At the GFN1-xTB (tight binding) level, IrRh7 (space group Fm-3m) (remark: without LO-TO splitting) shows a highest zone-center phonon frequency of 199 cm⁻¹.
At the r2SCAN level, Ag2Al2S3Te (space group C2) shows a mean electron effective mass of 0.23 electron masses.